Simulation summary

Task: estimate the PET-OMat-S (machine-learned potential) result for half-Heusler NiZrGe.
Answer: enthalpy of formation -0.77 eV/atom

Task: estimate the DFT (PBEsol) result for Ga4HgSb4Te (space group No. 160).
Answer: enthalpy of formation -0.12 eV/atom

Task: estimate the RPA@r2SCAN result for RuCr3 (space group No. 71).
Answer: enthalpy of formation 0.08 eV/atom

Q: What does r2SCAN meta-GGA give for SnBe2GeP4 (space group No. 82)?
A: The enthalpy of formation is -0.30 eV/atom.